First-principles data

* PdSbSe (#198), (0 0 1) face, 12.6 Å thick layer: r2SCAN+rVV10 work function φ 4.9 eV
* NaNiSe2 (#15): PBEsol shortest interatomic contact 2.278 Å
* Li2AgP (#194): PBE DOS near E_F (about ±0.2 eV) 0.069 states/eV per atom
* Si2CN4 (#41), (1 0 0) face, 8.3 Å thick layer: PBE avg. NN distance r_NN 1.482 Å, separation of the film's two opposite outermost atomic planes 6.820 Å, shortest interatomic contact 1.201 Å
* In2PAs (Pmn21), (100) surface, 4.3 Å film: PBE conduction band minimum below the vacuum level 3.6 eV
* Ge3Si11 (#8): HSE06 theoretical largest energy gap near the Fermi level 1.012 eV, theoretical E_gap (HOMO-LUMO) 1.012 eV
* ScInN2 (#166), (10-10) face, 3.8 Å thick layer: PET-OMAD-S (machine-learned potential) surface energy per unit area 1.7 J/m^2
* Cd3MnS4 (I-42m), In substituting for Cd (site 2 of 2), 1 in 12: PBE (remark: doubtful: the moment doesn't fit the electron count, so bands are partly filled on this k-mesh) total magnetic moment per cell 19.22 μB, highest spin magnetic moment among all atomic sites 4.046 μB
* Zr2Br7Cl (#1): PET-MAD-S 1.6+D3(BJ) (machine-learned potential) E_f -1.9 eV/atom
* boron nitride, tin incorporated on the boron sublattice in a sheet, 1 in every 16 substituted: r2SCAN energy of substitution 6.1 eV
* ε-indium monoselenide, nanosheet, 1-layer slab: PBE+D3(BJ) avg. NN distance r_NN 2.663 Å, vertical distance between the top and bottom atoms 5.390 Å, lattice parameter a 4.027 Å
* GeSi3O8 (#5), neutral silicon vacancy (site 1 of 2), supercell of 24 atoms: PBE total magnetic moment per cell 3.999 μB, highest spin magnetic moment among all atomic sites 0.759 μB